Calculated properties

An O atom (bonded to 1 In and 2 Ga; 3.33 Å from the defect) at an O vacancy holding one H (charge -1; as H on metal; the missing O was bonded to 2 In, 1 Ga and 1 Zn; nearest metals Zn at 1.9 Å, Ga at 2.0 Å, In at 2.6 Å, In at 2.8 Å and Ga at 3.2 Å) in low-density amorphous structure of InGaZnO₄ at 5.53 grams per cubic centimetre was studied in HSE06 on r2SCAN geometries (remark: such values missed their lab check; a learned potential made the glass; metals trap two of the electrons, and in HSE06 such forms are almost never as stable as charge +1), where its quadrupole coupling C_Q of ¹⁷O equals 4.94 MHz. Within LAK on r2SCAN geometries, an O atom (bonded to 2 In and 2 Zn at 2.03 to 2.21 Å) in a-In–Ga–Zn–O with cation ratio In:Ga:Zn = 1:1:2 (quenched structure 1, no defects) (remark: such values missed their lab check; a learned potential made the glass) is found to have a quadrupole coupling C_Q of ¹⁷O of 4.18 MHz. An O atom (bonded to 3 In; 2.92 Å from the defect) (the lower in coupling of 2 such) at interstitial H (charge -1; as H on metal; nearest metals In at 1.8 Å, In at 2.6 Å, In at 2.7 Å, In at 3.0 Å and In at 3.1 Å) in amorphous In-Zn oxide (In:Zn = 5:1) was studied in HSE06 on r2SCAN geometries (remark: such values missed their lab check; a learned potential made the glass; usually not the lowest form at this charge), where its quadrupole coupling C_Q of ¹⁷O equals -4.57 MHz. Within HSE06 on r2SCAN geometries, an O atom (bonded to 2 In and 2 Ga; 3.65 Å from the defect) at an O vacancy holding one H (charge -1; as H on metal; the missing O was bonded to 2 In and 1 Ga; nearest metals In at 1.9 Å, Ga at 2.1 Å, In at 2.3 Å, Zn at 2.7 Å and Zn at 3.2 Å) in a-In–Ga–Zn–O with cation ratio In:Ga:Zn = 2:1:1 (remark: such values missed their lab check; a learned potential made the glass; it may ionize in a larger cell; metals trap two of the electrons, and in HSE06 such forms are almost never as stable as charge +1) is found to have a quadrupole coupling C_Q of ¹⁷O of -2.82 MHz. An O atom (bonded to 1 In and 2 Ga; 3.63 Å from the defect) (the higher in coupling of 2 such) at an O vacancy holding two H (charge 0; as two H on metals; the missing O was bonded to 1 Ga and 3 Zn; nearest metals Zn at 1.7 Å, Zn at 1.9 Å, Zn at 1.9 Å, Ga at 2.4 Å and In at 3.5 Å) in a-In–Ga–Zn–O with cation ratio In:Ga:Zn = 1:2:1 was studied in HSE06 on r2SCAN geometries (remark: such values missed their lab check; a learned potential made the glass; includes a lasting rearrangement of the glass), where its quadrupole coupling C_Q of ¹⁷O equals 6.30 MHz. Within LAK on r2SCAN geometries, an O atom (bonded to 3 In and 1 Zn; 2.63 Å from the defect) at an O vacancy holding two H (charge +2; as one H on metal and a hydroxyl; the missing O was bonded to 3 In and 1 Zn; nearest metals Zn at 1.9 Å, In at 2.1 Å, In at 2.2 Å, In at 2.4 Å and In at 3.6 Å) in amorphous In-Ga-Zn oxide (In:Ga:Zn = 4:1:1) (remark: such values missed their lab check; a learned potential made the glass) is found to have a quadrupole coupling C_Q of ¹⁷O of 4.67 MHz. An O atom (bonded to 1 Ga and 3 Zn at 1.88 to 2.18 Å) in amorphous In-Ga-Zn oxide (In:Ga:Zn = 5:1:6) (defect-free, quenched sample 1) was studied in r2SCAN with semicore states (remark: such values missed their lab check; a learned potential made the glass), where its quadrupole coupling C_Q of ¹⁷O equals -3.25 MHz. An O atom (bonded to 1 In and 3 Zn; 2.70 Å from the defect) at an O vacancy holding one H (charge +1; as H on metal; the missing O was bonded to 3 In and 1 Zn; nearest metals In at 1.9 Å, Zn at 2.0 Å, In at 2.5 Å, In at 3.1 Å and Zn at 3.5 Å) in a-In–Ga–Zn–O with cation ratio In:Ga:Zn = 4:2:3 was studied in DFT-r2SCAN (remark: such values missed their lab check; a learned potential made the glass), where its quadrupole coupling C_Q of ¹⁷O equals -2.17 MHz and its field-gradient asymmetry η equals 0.53. Within DFT-r2SCAN, an O atom (bonded to 2 In and 2 Zn; 3.97 Å from the defect) at interstitial H (charge +1; as a hydroxyl; nearest metals Ga at 2.4 Å, Zn at 2.5 Å, Zn at 2.6 Å, Zn at 3.1 Å and Ga at 3.2 Å) in a-In–Ga–Zn–O with cation ratio In:Ga:Zn = 5:1:3 (remark: such values missed their lab check; a learned potential made the glass; includes a lasting rearrangement of the glass) is found to have a quadrupole coupling C_Q of ¹⁷O of 1.78 MHz and a field-gradient asymmetry η of 0.77. An O atom (bonded to 3 In and 1 Zn at 2.15 to 2.32 Å) in a-In–Ga–Zn–O with cation ratio In:Ga:Zn = 1:1:4 (quenched structure 4, no defects) was studied in DFT-r2SCAN (remark: such values missed their lab check; a learned potential made the glass), where its quadrupole coupling C_Q of ¹⁷O equals 2.43 MHz and its field-gradient asymmetry η equals 0.68. Within HSE06 on r2SCAN geometries, an O atom (bonded to 4 In; 3.00 Å from the defect) at interstitial H (charge -1; as a hydroxyl; nearest metals In at 2.6 Å, In at 2.7 Å, In at 3.0 Å, In at 3.2 Å and In at 3.2 Å) in amorphous In2O3 (remark: such values missed their lab check; a learned potential made the glass; it may ionize in a larger cell; metals trap two of the electrons, and in HSE06 such forms are almost never as stable as charge +1; includes a lasting rearrangement of the glass) is found to have a quadrupole coupling C_Q of ¹⁷O of 2.90 MHz. An O atom (bonded to 2 In and 2 Zn at 1.98 to 2.11 Å) in amorphous In-Zn oxide (In:Zn = 1:1) (defect-free, quenched sample 2) was studied in DFT-r2SCAN (remark: such values missed their lab check; a learned potential made the glass), where its quadrupole coupling C_Q of ¹⁷O equals 2.34 MHz and its field-gradient asymmetry η equals 0.78.